Computed values

According to DFT (r2SCAN), orthorhombic ClO$_{3}$SrV in Pnma has a shear modulus of 29.1 GPa, a Young's modulus E of 75.9 GPa, a Poisson ratio (ν) of 0.31, a density ρ of 3.99 g/cm^3, a bulk modulus B of 63.3 GPa and a universal anisotropic index of 1.6. According to DFT (r2SCAN), tetragonal PdPt$_{3}$ in I4/mmm has a shear modulus of 60.8 GPa, a Young's modulus E of 168 GPa, a Poisson ratio (ν) of 0.38, a density ρ of 18.9 g/cm^3, a bulk modulus B of 241 GPa and a universal anisotropic index of 0.56. According to DFT (r2SCAN), tetragonal AsGeLaRu$_{2}$ in I4mm has a shear modulus of 75.2 GPa, a Young's modulus E of 188 GPa, a Poisson ratio (ν) of 0.25, a density ρ of 8.66 g/cm^3, a bulk modulus B of 123 GPa and a universal anisotropic index of 0.30. Measurements on TiOF2 (cubic, Pm-3m) find a density of 3.09 g/cm³ (X-ray diffraction). According to r²SCAN+rVV10, TiOF2 in C2221 has a shear modulus of 39.1 GPa, a Young's modulus E of 96.6 GPa, a Poisson ratio (ν) of 0.24, a density ρ of 3.50 g/cm^3, a bulk modulus B of 48.8 GPa and a universal anisotropic index of 2.2. At the DFT (r2SCAN) level, TiPdZn in P63/mmc shows a shear modulus of 56.4 GPa, a Young's modulus E of 150 GPa, a Poisson ratio (ν) of 0.33, a density ρ of 8.25 g/cm^3, a bulk modulus B of 148 GPa and a universal anisotropic index of 1.1. At the DFT (r2SCAN) level, TaNiPtCu in I-4m2 shows a shear modulus of 72.1 GPa, a Young's modulus E of 197 GPa, a Poisson ratio (ν) of 0.36, a density ρ of 15.2 g/cm^3, a bulk modulus B of 240 GPa and a universal anisotropic index of 3.1. According to DFT (r2SCAN), orthorhombic La$_{2}$MgSe$_{5}$Zn in Cmc2$_{1}$ has a shear modulus of 33.6 GPa, a Young's modulus E of 85.9 GPa, a Poisson ratio (ν) of 0.28, a density ρ of 5.75 g/cm^3, a bulk modulus B of 64.7 GPa and a universal anisotropic index of 0.12. At the DFT (r2SCAN) level, monoclinic FGdMoO$_{4}$ in P2$_{1}$/c shows a shear modulus of 36.5 GPa, a Young's modulus E of 95.8 GPa, a Poisson ratio (ν) of 0.31, a density ρ of 5.52 g/cm^3, a bulk modulus B of 85.8 GPa and a universal anisotropic index of 0.19. According to DFT (r2SCAN), orthorhombic Al$_{5}$AuCaPt in Imm2 has a shear modulus of 52.2 GPa, a Young's modulus E of 133 GPa, a Poisson ratio (ν) of 0.27, a density ρ of 6.35 g/cm^3, a bulk modulus B of 95.0 GPa and a universal anisotropic index of 0.06. According to r²SCAN+U, cubic NiO$_{6}$Sr$_{2}$Ti in Fm$\bar{3}$m has a shear modulus of 118 GPa, a Young's modulus E of 292 GPa, a Poisson ratio (ν) of 0.24, a density ρ of 5.62 g/cm^3, a bulk modulus B of 185 GPa and a universal anisotropic index of 0.02. At the DFT (r2SCAN) level, hexagonal AlPdZr in P$\bar{6}$2c shows a shear modulus of 61.6 GPa, a Young's modulus E of 162 GPa, a Poisson ratio (ν) of 0.31, a density ρ of 7.03 g/cm^3, a bulk modulus B of 145 GPa and a universal anisotropic index of 0.74. According to r²SCAN+rVV10, monoclinic PdC$_{10}$N$_{2}$H$_{10}$I$_{2}$ in C2/m has a shear modulus of 4.0 GPa, a Young's modulus E of 10.5 GPa, a Poisson ratio (ν) of 0.33, a density ρ of 2.71 g/cm^3, a bulk modulus B of 8.7 GPa and a universal anisotropic index of 12. According to DFT (r2SCAN), hexagonal In$_{3}$MgY$_{5}$ in P6$_{3}$/mcm has a shear modulus of 37.8 GPa, a Young's modulus E of 92.8 GPa, a Poisson ratio (ν) of 0.23, a density ρ of 5.44 g/cm^3, a bulk modulus B of 56.6 GPa and a universal anisotropic index of 0.08. According to r²SCAN+rVV10, monoclinic C$_{6}$H$_{8}$Cl$_{2}$N$_{2}$O$_{2}$Zn in Pc has a shear modulus of 7.3 GPa, a Young's modulus E of 19.2 GPa, a Poisson ratio (ν) of 0.31, a density ρ of 1.92 g/cm^3, a bulk modulus B of 15.7 GPa and a universal anisotropic index of 2.1. According to r²SCAN+U, trigonal AgCoF$_{6}$Rh in P312 has a shear modulus of 16.7 GPa, a Young's modulus E of 45.7 GPa, a Poisson ratio (ν) of 0.37, a density ρ of 5.02 g/cm^3, a bulk modulus B of 50.3 GPa and a universal anisotropic index of 0.90. According to DFT (r2SCAN), Mg4Pt2GaAl in P-6m2 has a shear modulus of 54.8 GPa, a Young's modulus E of 138 GPa, a Poisson ratio (ν) of 0.26, a density ρ of 6.85 g/cm^3, a bulk modulus B of 94.0 GPa and a universal anisotropic index of 0.14. According to r²SCAN+U, CuNi9O10 in P-1 has a shear modulus of 94.8 GPa, a Young's modulus E of 247 GPa, a Poisson ratio (ν) of 0.30, a density ρ of 6.80 g/cm^3, a bulk modulus B of 208 GPa and a universal anisotropic index of 0.14. At the DFT (r2SCAN) level, tetragonal Cu$_{2}$MgS$_{4}$Sb in I$\bar{4}$2m shows a shear modulus of 8.1 GPa, a Young's modulus E of 23.4 GPa, a Poisson ratio (ν) of 0.44, a density ρ of 3.91 g/cm^3, a bulk modulus B of 66.0 GPa and a universal anisotropic index of 4.0. At the DFT (r2SCAN) level, BaAgCuF6 in P312 shows a shear modulus of 14.2 GPa, a Young's modulus E of 39.1 GPa, a Poisson ratio (ν) of 0.38, a density ρ of 4.69 g/cm^3, a bulk modulus B of 51.6 GPa and a universal anisotropic index of 2.0. At the DFT (r2SCAN) level, tetragonal Bi$_{2}$CaF$_{8}$ in I4/mmm shows a shear modulus of 24.3 GPa, a Young's modulus E of 64.9 GPa, a Poisson ratio (ν) of 0.34, a density ρ of 5.85 g/cm^3, a bulk modulus B of 66.2 GPa and a universal anisotropic index of 1.1. At the DFT (r2SCAN) level, tetragonal Pt$_{4}$Ru$_{5}$ in I4/mmm shows a shear modulus of 170 GPa, a Young's modulus E of 430 GPa, a Poisson ratio (ν) of 0.26, a density ρ of 16.6 g/cm^3, a bulk modulus B of 304 GPa and a universal anisotropic index of 0.11. According to DFT (r2SCAN), Sr2CuGe2Si in Fmmm has a shear modulus of 48.5 GPa, a Young's modulus E of 115 GPa, a Poisson ratio (ν) of 0.19, a density ρ of 4.87 g/cm^3, a bulk modulus B of 59.2 GPa and a universal anisotropic index of 0.40. According to DFT (r2SCAN), tetragonal Ba$_{2}$F$_{2}$Se$_{2}$Zn in P$\bar{4}$m2 has a shear modulus of 28.2 GPa, a Young's modulus E of 71.9 GPa, a Poisson ratio (ν) of 0.27, a density ρ of 5.43 g/cm^3, a bulk modulus B of 52.1 GPa and a universal anisotropic index of 0.70. According to DFT (r2SCAN), hexagonal C$_{2}$GeNb$_{4}$Si in P$\bar{6}$m2 has a shear modulus of 111 GPa, a Young's modulus E of 284 GPa, a Poisson ratio (ν) of 0.27, a density ρ of 7.28 g/cm^3, a bulk modulus B of 210 GPa and a universal anisotropic index of 0.98. At the DFT (r2SCAN) level, tetragonal FeMgRh$_{2}$ in P4/mmm shows a shear modulus of 84.3 GPa, a Young's modulus E of 215 GPa, a Poisson ratio (ν) of 0.28, a density ρ of 8.45 g/cm^3, a bulk modulus B of 161 GPa and a universal anisotropic index of 0.20. According to DFT (r2SCAN), monoclinic Mo$_{3}$Ti$_{4}$ in Cm has a shear modulus of 52.5 GPa, a Young's modulus E of 142 GPa, a Poisson ratio (ν) of 0.35, a density ρ of 7.04 g/cm^3, a bulk modulus B of 160 GPa and a universal anisotropic index of 0.49. At the DFT (r2SCAN) level, tetragonal Hf$_{2}$Ni$_{2}$Pd in P4/mbm shows a shear modulus of 63.3 GPa, a Young's modulus E of 169 GPa, a Poisson ratio (ν) of 0.34, a density ρ of 12.4 g/cm^3, a bulk modulus B of 173 GPa and a universal anisotropic index of 0.20. According to DFT (r2SCAN), antiperovskite AlCe$_{3}$N has a shear modulus of 47.4 GPa, a Young's modulus E of 107 GPa, a Poisson ratio (ν) of 0.12, a density ρ of 6.47 g/cm^3, a bulk modulus B of 47.4 GPa and a universal anisotropic index of 0.03. At the DFT (r2SCAN) level, Y3Ir2In4 in P-6 shows a shear modulus of 41.8 GPa, a Young's modulus E of 109 GPa, a Poisson ratio (ν) of 0.31, a density ρ of 9.08 g/cm^3, a bulk modulus B of 94.0 GPa and a universal anisotropic index of 0.78. At the r²SCAN+rVV10 level, tetragonal Bi$_{5}$SnSr$_{8}$ in I$\bar{4}$ shows a shear modulus of 18.5 GPa, a Young's modulus E of 46.3 GPa, a Poisson ratio (ν) of 0.25, a density ρ of 5.98 g/cm^3, a bulk modulus B of 31.3 GPa and a universal anisotropic index of 0.50. According to r²SCAN+rVV10, Ba8Te4Se3S in R-3m has a shear modulus of 21.1 GPa, a Young's modulus E of 53.2 GPa, a Poisson ratio (ν) of 0.26, a density ρ of 5.00 g/cm^3, a bulk modulus B of 36.7 GPa and a universal anisotropic index of 1.3. According to DFT (r2SCAN), Pt2InSn in Pmmn has a shear modulus of 40.5 GPa, a Young's modulus E of 111 GPa, a Poisson ratio (ν) of 0.37, a density ρ of 12.8 g/cm^3, a bulk modulus B of 136 GPa and a universal anisotropic index of 3.0.